crystal & space group & system & functional & remark & result \\
\hline
aluminum selenide Al$_{2}$Se$_{5}$ & C2/m & uniaxial ε_[010] = -3%, ε$_{⊥}$ = 0 & HSE06+D3(BJ) & - & lowest q = 0 optical phonon frequency ν$_{opt}$ (minus sign if imaginary) -73.46 1/cm \\
Sr-Ni-Mn-Zn compound SrNiMnZn & R3m & - & r2SCAN & - & lowest q = 0 optical phonon frequency ν$_{opt}$ (minus sign if imaginary) 66.11 1/cm \\
In4Ga2P5As & P3m1 & - & r2SCAN & - & lowest q = 0 optical phonon frequency ν$_{opt}$ (minus sign if imaginary) 35.51 1/cm; mean κ$_{lat}$ (T = 300 K) 23.08 W/m-K; lattice thermal conductivity κ$_{⊥}$ (normal to c) at 300 K 25.83 W/m-K; orientation-averaged phonon thermal conductivity at 300 K for isotopically pure material 23.30 W/m-K \\
2H-TaS$_{2}$ & - & -1.5% uniaxial strain parallel to [1$\bar{1}$00] & rev-vdW-DF2 & - & lowest q = 0 optical phonon frequency ν$_{opt}$ (minus sign if imaginary) 26.83 1/cm \\
SnGe$_{3}$Si$_{8}$ & P3m1 & - & r2SCAN & - & lowest q = 0 optical phonon frequency ν$_{opt}$ (minus sign if imaginary) 50.84 1/cm; mean κ$_{lat}$ (T = 300 K) 47.68 W/m-K; lattice thermal conductivity κ$_{⊥}$ (normal to c) at 300 K 59.49 W/m-K; orientation-averaged phonon thermal conductivity at 300 K for isotopically pure material 56.67 W/m-K \\
niobium tungsten ruthenium carbide Nb$_{2}$WRuC$_{4}$ & P3m1 & - & PBEsol & - & lowest q = 0 optical phonon frequency ν$_{opt}$ (minus sign if imaginary) 99.57 1/cm; phonon contribution to the basal-plane electrical resistivity at 300 K 24.12 μΩ-cm; phonon-limited resistivity along the c axis at 300 K 159.7 μΩ-cm; electron-phonon coupling parameter 0.437; electron mean free path (EMFP) at 300 K 4.720 nm \\
Al$_{3}$PAs$_{2}$ & Imm2 & under biaxial strain of +3% in the (001) plane & r2SCAN & - & lowest q = 0 optical phonon frequency ν$_{opt}$ (minus sign if imaginary) 108.7 1/cm; mean κ$_{lat}$ (T = 300 K) 49.58 W/m-K; orientation-averaged phonon thermal conductivity at 300 K for isotopically pure material 49.58 W/m-K \\
ordered Ba$_{0.5}$Sr$_{0.5}$ZnSn & P$\bar{3}$m1 & - & HSE12 & - & lowest q = 0 optical phonon frequency ν$_{opt}$ (minus sign if imaginary) 60.51 1/cm \\
ordered Mg$_{0.25}$Hg$_{0.5}$Zn$_{0.25}$Se & R3m & - & HISS & - & lowest q = 0 optical phonon frequency ν$_{opt}$ (minus sign if imaginary) 23.29 1/cm \\
Lu$_{2}$AsBi & R$\bar{3}$m & - & MACE-MPA-0 (machine-learned potential) & - & lowest q = 0 optical phonon frequency ν$_{opt}$ (minus sign if imaginary) 84.79 1/cm \\
V-Ru compound VRu & Cmmm & - & SevenNet-l3i5 (machine-learned potential) & doubtful & lowest q = 0 optical phonon frequency ν$_{opt}$ (minus sign if imaginary) -37.52 1/cm \\
In & Pm$\bar{3}$n & - & PBEsol & - & lowest q = 0 optical phonon frequency ν$_{opt}$ (minus sign if imaginary) 22.82 1/cm \\